* Au₃Mg₄Ge in P4/mmm: r2SCAN meta-GGA bulk modulus 81 GPa
* Ca₂NaGeO₄F in Pnma, ion: H, by: interstitial, directions: 1: HSE06 (on a learned potential's structures, which DFT didn't relax again where its forces were small, with any size correction from that potential's own relaxations, and in HSE06's lattice) migration barrier for interstitial H along the easiest path, by HSE06 0.48 eV
* IrNi₁₅Sr₁₆O₄₈ in P1̄, (111)-oriented surface: r2SCAN+U surface energy 1.11 J/m2
* Ag₃₂NbY₃₁ in Im3̄m: DFT-LDA (remark: the magnetic order is undecided) net magnetic moment 0.04 μB/atom
* TcMo₄Ti₃Cu₂₄Se₃₂ in I4̄2m: r2SCAN meta-GGA calculated band gap 0.00 eV
* NaB3 in P4/mbm, V on Na's site: the study of a defect (r2SCAN, against HSE06's band edges) defect's formation energy in mid-gap, under the growth that favours it 3.19 eV, defect's formation energy in mid-gap on its cheapest site, under the growth that favours it 3.19 eV
* Be16Si16As16P15N in P1: r2SCANh calculated band gap with spin-orbit coupling 1.71 eV, density 3.40 g/cm³, energy above competing phases 37 meV/atom
* Zr₂HfO in Pnna, (010)-oriented surface: r2SCAN meta-GGA surface energy 1.93 J/m2
* Sn₂BeMgP₄ in I4̄, cobalt in an interstitial position: the study of a defect (r2SCAN, against HSE06's band edges) defect's formation energy in mid-gap, under the growth that favours it 2.85 eV, interstitial's formation energy in mid-gap, from its element 1.45 eV
* ZnHfF6 in R-3, (01-12) surface, atoms: as cut: r2SCAN+rVV10 semilocal ionisation energy 10.48 eV, semilocal electron affinity 3.64 eV
* Ni₃Mg₂Si in R3̄m: r2SCAN meta-GGA shear modulus 83 GPa, Young's modulus 208 GPa
* perovskite CrTlO₃: r2SCAN+U+rVV10 hole mass in the lightest direction 2.35 mₑ, hole mass in the heaviest direction 4.96 mₑ, distance from the holes' edge to the other spin's 0.00 eV, holes' distance to the next band at their edge 0.14 eV